Calculated properties

Q: What does r2SCAN+D3(BJ) give for a sheet of Bi2Sb2Te3Se3 (-0.8% biaxial strain in its plane)?
A: The ionization potential is 5.43 eV.

Q: What does HSE06@PBE give for a sheet of WS2?
A: The ionization potential is 5.88 eV.

Q: What does revPBE give for a two-dimensional crystal of ordered Hf₀.₅Zr₀.₅S₂?
A: The ionization potential is 6.28 eV.

Task: estimate the PBEsol result for a two-dimensional crystal of PtMoSe₃Te (remark: doubtful).
Answer: ionization potential 5.36 eV

Task: estimate the AM05 result for a sheet of InS.
Answer: ionization potential 6.32 eV

Q: What does PBEsol give for a two-dimensional crystal of W₂MoS₆ (+2.4% uniaxial strain in its plane, at right angles to a shortest lattice vector)?
A: The ionization potential is 5.84 eV.

Q: What does HSE06 give for a two-dimensional crystal of CuBr (on the lattice of CuI)?
A: The ionization potential is 6.38 eV.

Task: estimate the LDA result for a two-dimensional crystal of AsSbSTe₂ (+0.8% biaxial strain in its plane) (remark: doubtful).
Answer: ionization potential 6.00 eV

Task: estimate the PBE result for a two-dimensional crystal of AlNbAs₂Br₂ (-1.6% biaxial strain in its plane) (remark: doubtful).
Answer: ionization potential 5.23 eV

Task: estimate the PBEsol+D3(BJ)-ATM+SOC result for a sheet of Al2SeS (remark: doubtful).
Answer: ionization potential 6.07 eV

Q: What does PBEsol give for a two-dimensional crystal of ZrSe₃ (-0.8% biaxial strain in its plane)?
A: The ionization potential is 5.11 eV.

Q: What does r2SCAN give for a sheet of SnGeSb4Te8?
A: The ionization potential is 4.87 eV.

Task: estimate the SCAN result for a two-dimensional crystal of HfPtS₂Se₂ (+0.8% biaxial strain in its plane) (remark: doubtful).
Answer: ionization potential 6.05 eV

Task: estimate the r2SCAN result for a two-dimensional crystal of HfSSe (remark: doubtful).
Answer: ionization potential 6.15 eV

Task: estimate the SCAN result for a two-dimensional crystal of CuInTe₂.
Answer: ionization potential 4.80 eV

Q: What does PBE0@PBE give for a two-dimensional crystal of SrPbPI (remark: doubtful)?
A: The ionization potential is 6.78 eV.